HSE06 on r2SCAN geometries gives MgZnO2 (Pmc21) with W on 6.25% of the Zn sites (1.3×10²¹ cm⁻³) (ordered alloy, periodic array of neutral dopants, at the undoped r2SCAN lattice, site symmetry 1, no spin-orbit coupling) (remark: not checked against measurements; another form is close in energy, and other methods may prefer it) a calculated mean energy of the lowest spin-majority W d level within the gap, measured from the valence-band maximum of 2.01 eV, a calculated bottom of the lowest majority-spin W d level in the gap (above the valence band edge) of 2.01 eV, a calculated top of the lowest majority-spin W-d gap state relative to the VBM of 2.02 eV, a fractional occupation of the lowest majority-channel W d level in the gap of 100 % and a share on W of the lowest majority-spin W d level in the gap of 76 %. r2SCAN + T-matrix and Boltzmann transport predicts that a tungsten-for-carbon substitution in 4H-silicon carbide (space group P6_3mc) (4H, C(h) site, q = +2, W off-site in an interstitial-vacancy-like geometry, no phonon-carrier scattering, n_def = 1e20 cm⁻³, isotropic average) (remark: this method missed its lab check on dopants that give free carriers; the defect's scattering is probably a little low) has a reduction in lattice thermal conductivity at 300 K of 80 % and a 300 K thermal resistivity rise due to defects of 9.5 m K/kW. LC-ωPBE-D3(BJ)/SMD//B3LYP-D4 predicts that the aqueous peroxyacetic-acid/HF oxidation of the Ge-Si bond in GeH2(OH)-SiH3 (a SiGe cluster model) (1 mol dm⁻³ preassociated etchant, 3 further water molecules treated explicitly, oxidation in more than one elementary step) (remark: this method missed its lab check) has a ΔGRC relative to isolated reactants (T = 25 °C) of 16.3 kJ mol⁻¹, a G(TS1) − G(separated reactants) for Si–O formation at 25 °C of 89.7 kJ mol⁻¹, a Gibbs free energy of the intermediate (bond intact) relative to the separated reactants at 25 °C of 67.6 kJ mol⁻¹, a Gibbs energy of the second transition state relative to the separated reactants (Ge-O forms, Ge-Si breaks, O-O breaks and 3 H transfers, 25 °C) of 105.7 kJ/mol and a G(product complex) − G(separated reactants) at 25 °C of -434.7 kJ mol⁻¹. HSE06 at r2SCAN's lattice predicts that a fluorine interstitial defect complexed with a sulfur-for-nitrogen substitution in gallium nitride (charge 0, Cs symmetry, local vibrational mode: the highest of 7, mostly of atoms other than the defect's F) has a vibrational frequency in the harmonic approximation of 790 1/cm. rev-vdW-DF2 gives the band of the scissor of CH2 bonded to C and O (2 modes per cell) at the reacting site after the step O-HfCl3* + glycol → O-HfCl2(OCH2CH2OH)* + HCl (earlier: HfCl4 binds at O-H and loses Cl as HCl) on α-cristobalite SiO2(101) with 4.9 single silanols per nm² (1.6 nm² cell) (remark: such values missed their lab check in r2SCAN+rVV10; the product may have lower forms) a harmonic freq. (intensity-weighted avg.) of 1443 1/cm. RPBE//rev-vdW-DF2 gives the reaction MoH2(EtCp)2* → MoH(EtCp)2* + H* on Mo(110) precovered with 9.1 H per nm² (simulation cell of 1.75 nm² in the surface plane) an ETS − E(gas-phase reactant) of -1.40 eV and a transition-state energy relative to that on the clean surface, both referenced to the gas phase of 0.56 eV. binary-encounter-Bethe (BEB) theory on G0W0 levels//ωB97X-D3(BJ) gives gaseous Ta(NH2)4 (name: tetraamidotantalum) (remark: not checked against measurements) a total electron-impact ionization cross section at 8 eV of 0.607 Å², a total electron-impact ionization cross section at 10 eV of 1.30 Å², a total electron-impact ionization cross section at 12 eV of 2.63 Å², a total electron-impact ionization cross section at 15 eV of 4.92 Å², a total electron-impact ionization cross section at 20 eV of 8.85 Å² and a total electron-impact ionization cross section at 30 eV of 13.9 Å². ωB97X-D3(BJ) gives the pre-reaction adduct of WO2Cl2 and HN(CH3)2 on the gas-phase protolysis path yielding WO2(N(CH3)2)Cl + HCl (calculated as a singlet) a W–Cl distance (bond broken in the reaction) of 2.36 Å, a W-Cl Mayer bond order (bond broken by the reaction) of 0.90, a H–N distance (bond broken in the reaction) of 1.02 Å, a H-N Mayer bond order (bond broken by the reaction) of 0.94, a tungsten–nitrogen distance for the bond that the reaction forms of 2.27 Å and a Mayer bond order of the W–N bond formed in the reaction of 0.47. LAK on r2SCAN geometries predicts that an In atom (bonded to 6 O; 2.89 Å from the defect) at two interstitial H from a split H2 (charge 0; as one H on metal and a hydroxyl; the metals nearest to either H are Zn at 1.7 Å, Zn at 1.8 Å, In at 2.7 Å, Zn at 2.7 Å and Zn at 2.7 Å) in a-In–Ga–Zn–O with cation ratio In:Ga:Zn = 5:1:6 (remark: such values missed their lab check, which had only other elements; a learned potential made the glass) has a ¹¹⁵In quadrupole coupling C_Q (eQV_zz/h) of -137 MHz. r2SCAN on r2SCAN+rVV10 geometries gives a surface Ir atom (bonded to 9 Ir, and to Co of the adsorbate; level with the adsorbate-free surface's top heavy atom; one of 2 alike) beside intact adsorbed CoCp2 on uncovered (111) face of iridium (adsorbed at a surface density of 0.98 × 10¹⁴ per cm²) (remark: partly dissociated, with a bond stretched by over 18%; may be in another magnetic state) a ground-state q_Bader(Ir) of -0.14 e, a Q_Bader of Ir (final state, incl. core-hole charge) of -0.29 e and a peak-to-peak variation of the initial-state iridium 4f7/2 shift among like atoms of 0.15 eV. r²SCAN gives an O atom (bonded to 4 Zn; 3.86 Å from the defect) at an O vacancy holding two H (charge +2; as one H on metal and a hydroxyl; the missing O was bonded to 3 In and 1 Zn; nearest metals Zn at 1.7 Å, In at 2.0 Å, In at 2.6 Å, In at 3.0 Å and In at 3.6 Å) in a-InZnO (In:Zn = 1:3) (remark: such values missed their lab check; a learned potential made the glass) an electric quadrupole coupling constant C_Q of the O-17 nucleus of -2.55 MHz and an asymmetry ηQ of the quadrupole coupling tensor of 0.44. PBEsol predicts that Mo solute at the Rh(111)∥bcc-Ta(110) CSL interface (A = 0.75 nm² per solute, coincidence lattice of 6:5 surface meshes, azimuthal rotation 19.5°, Ta strained by -0.4% and -2.4%) (remark: the same calculation in r2SCAN missed its lab check; an idealized interface, with no sites tried inside the Ta; the conductor would break within itself first) has a Rice-Wang strengthening energy per solute atom (positive = strengthening, negative = embrittling), solute remaining on the Ta surface of 2.38 eV.